Simulation summary

tetragonal HgSiSb2 (I-42d)
functional: r2SCAN+rVV10
remark: without scattering by electrons
lattice thermal conductivity along a at 300 K by the Boltzmann equation in r2SCAN: 1.42 W/(m K)
lattice thermal conductivity along b at 300 K by the Boltzmann equation in r2SCAN: 1.42 W/(m K)
lattice thermal conductivity along c at 300 K by the Boltzmann equation in r2SCAN: 1.22 W/(m K)
mean lattice thermal conductivity with one isotope of each element at 300 K by the Boltzmann equation in r2SCAN: 1.38 W/(m K)
lattice thermal conductivity in its best direction at 300 K by the Boltzmann equation in r2SCAN: 1.42 W/(m K)

tetragonal Ga2GeSe (I-42d)
functional: DFT-r2SCAN
lattice thermal conductivity along a at 300 K by the Boltzmann equation in r2SCAN: 9.93 W/(m K)
lattice thermal conductivity along b at 300 K by the Boltzmann equation in r2SCAN: 9.93 W/(m K)
lattice thermal conductivity along c at 300 K by the Boltzmann equation in r2SCAN: 9.67 W/(m K)
free path beyond which half of the heat is carried at 300 K by the Boltzmann equation in r2SCAN: 87.2 nm
mean lattice thermal conductivity with one isotope of each element at 300 K by the Boltzmann equation in r2SCAN: 10.08 W/(m K)
share of the heat-carrying phonons' scattering that is by four-phonon collisions at 300 K by the Boltzmann equation in r2SCAN: 9.9 %